Calculated properties

(100) InZnLa6 surface (I4/mmm, tetragonal), 5.3 Å film by HSE06 (remark: doubtful: it includes the strain energy of another functional's geometry) => E_surf 0.70 J/m²
NiBaO3 (P63mc, hexagonal) by PBE0 => computed maximum bandgap in the neighbourhood of the Fermi energy 3.896 eV, computed highest occupied to lowest unoccupied eigenvalue gap 3.896 eV
SrLaO (P-1), neutral La vacancy (site 2 of 2), 36-atom cell, from the pure elements by r²SCAN+D3(BJ)-ATM (remark: doubtful: it includes the strain energy of another functional's geometry) => formation energy E_f 2.68 eV
Sn2MgO3 (Pmmn, orthorhombic) by r²SCAN+D3(BJ) => lattice parameter a 3.782 angstrom, unit cell dimension b 11.37 angstrom, c-axis lattice parameter 4.759 angstrom
CoRhRuMo (Pm, monoclinic), neutral Mo vacancy defect (Vac_{Mo}) (site 2 of 2), 32-atom cell by vdW-DF2 => DOS within ~0.4 eV of EF 1.003 states/eV per atom, spin polarization ratio near the Fermi energy -8.39 %, net spin magnetization integrated over the cell 5.389 Bohr magnetons, highest spin moment of any atom 1.127 Bohr magnetons
HgK2Te2 (C2/m, monoclinic) by SG4 (remark: doubtful: it includes the strain energy of another functional's geometry) => formation energy per atom -0.63 eV per atom
Sc3TiN4 (Cmmm) by OFR2 => DOS within ~0.4 eV of EF 0.193 states/eV per atom
Ti5Zr2N7 (R-3m, rhombohedral), Pb dopant on a Ti site (Pb_{Ti}) (site 3 of 3), 20% Pb by PBEsol => DOS within ~0.4 eV of EF 0.292 states/eV per atom
ordered Zr0.5Ti0.5NbI6 (C2/m, monoclinic) by r²SCAN+D3(BJ) => computed Eg 0.00 eV
HfTiTaPd (P4mm), Zr substituting for Ti, 1 in 8 by r²SCAN => DOS within ~0.4 eV of EF 0.864 states/eV per atom
CuIr3Hf4 (I4/mmm, tetragonal), Ni dopant on an Ir site (Ni_{Ir}) (8-fold site), 1 in 12 by SOGGA (remark: doubtful: it includes the strain energy of another functional's geometry) => energy of substitution 1.10 eV
famatinite (Cu3SbS4), Pb dopant on a Cu site (Pb_{Cu}) (site 2 of 2), 1 in 12 by HISS (remark: doubtful: a missing or small moment may come from starting with too little spin, or none) => DOS within ~0.4 eV of EF 0.181 states/eV per atom
AuAgIn4 (P4/mmm) by HSE06 => computed Eg 0.00 eV
GaFeCrV (F-43m, cubic), Li dopant on a Ga site (Li_{Ga}), 1 in 8 by r²SCAN (remark: doubtful) => DOS within ~0.4 eV of EF 0.697 states/eV per atom, spin polarization ratio near the Fermi energy -4.55 %, net spin magnetization integrated over the cell 25.09 Bohr magnetons, highest spin moment of any atom 2.612 Bohr magnetons
(001) PdFeSb4 surface (P21/c, monoclinic), 12.8 Å film by r²SCAN+rVV10 => work function Φ 4.27 eV
(100) HfGeSi2O8 surface (Cmm2, orthorhombic), 9.2 Å film by TM => electron affinity χ 5.60 eV
BaCa (P4/nmm), (001) surface, 9.0 Å film by HISS => DOS within ~0.2 eV of EF 1.073 states/eV per atom
SnGe4C (Cm), In substituting for Ge (next to 1 C), 4.17% In by r²SCAN => DOS within ~0.4 eV of EF 0.112 states/eV per atom
(11-20) Bi2PtSe surface (R-3m, rhombohedral), 4.0 Å film by HSE06 => DOS within ~0.2 eV of EF 0.215 states/eV per atom
SrAs (Immm, orthorhombic), neutral As vacancy defect (Vac_{As}), 32-atom cell by HSE06 (remark: doubtful) => net spin magnetization integrated over the cell 0.500 Bohr magnetons, highest spin moment of any atom 0.058 Bohr magnetons
Y5Ge3 (Fmmm, orthorhombic), Zn dopant on a Ge site (Zn_{Ge}) (9-fold site), 1 in 12 by r²SCAN => DOS within ~0.4 eV of EF 0.864 states/eV per atom
LuLiSTe (P3m1, trigonal), I dopant on a Te site (I_{Te}), 1 in 9 by r²SCAN => lattice parameter a 4.122 angstrom, c-axis lattice parameter 6.953 angstrom, mean distance between the dopant and its 6 nearest neighbours 3.066 angstrom, volume change per atom 0.023 %
Pd6LaTe2 (Cm, monoclinic) by r²SCAN => DOS within ~0.4 eV of EF 0.472 states/eV per atom
Zr5TaAsN5 (Cm), close pair by r²SCAN => d_min(As–As) 2.734 angstrom
In7AsSb6 (R3m, rhombohedral), neutral Sb vacancy defect (Vac_{Sb}) (site 5 of 6), 42-atom cell by r²SCAN => DOS within ~0.4 eV of EF 0.121 states/eV per atom
AlPt9Ta2 (P4/mmm, tetragonal), neutral Ta vacancy defect (Vac_{Ta}), 24-atom cell, from the pure elements by HSE06 (remark: doubtful: it includes the strain energy of another functional's geometry) => formation energy E_f 2.20 eV
CoLaAs2 (I4/mmm, tetragonal), neutral Co vacancy defect (Vac_{Co}), 32-atom cell, from the pure elements by PET-OMat-S (machine-learned potential) => formation energy E_f 0.61 eV
(110) Cu4Ni4Pd surface (I4/mmm, tetragonal), 10.7 Å film by MS-B86bl (remark: doubtful: it includes the strain energy of another functional's geometry) => E_surf 2.15 J/m²
(100) ZrYAs surface (I4/mmm, tetragonal), 6.1 Å film by HISS => DOS within ~0.2 eV of EF 0.865 states/eV per atom
(11-20) Cu2YLaO4 surface (P-3m1, trigonal), 5.5 Å film by HSE06 => computed min. direct gap 3.091 eV
WRh5 (P-62m), neutral W-on-Rh antisite (next to 10 Rh and 2 W), 36-atom cell by PBEsol => DOS within ~0.4 eV of EF 0.965 states/eV per atom
(100) Pd3Zr surface (I4/mmm, tetragonal), 4.0 Å film by HSE06 => DOS within ~0.2 eV of EF 0.308 states/eV per atom